{"compound": "OH-terminated amorphous SiO2 (4.1 OH nm⁻²)", "system": "reaction O-H* + Ru(EtCp)(NC4H4) → O-Ru(EtCp)* + pyrrole (Ru(EtCp)(NC4H4) = (ethylcyclopentadienyl)(pyrrolyl)ruthenium), 1.45 nm² cell, gas at 10 Pa", "method": "transition-state theory on r²SCAN+rVV10", "remark": "this method missed its lab check on sticking probabilities; a lower path may exist; one patch of a glass that a learned potential made; the slab has a lower form", "Arrhenius parameter Ea for the rate constant from the adsorbed state at 250 °C [eV]": 1.02, "log10 of the prefactor of the reaction from the adsorbed state in s⁻¹ at 250 °C": 12.6, "log10 of the forward rate constant from the adsorbed state (s⁻¹) at 250 °C": 2.8, "log kb (base 10, backward reaction, s⁻¹) at 250 °C": 9.5, "log10 of the reaction probability per surface collision at 250 °C": -5.8}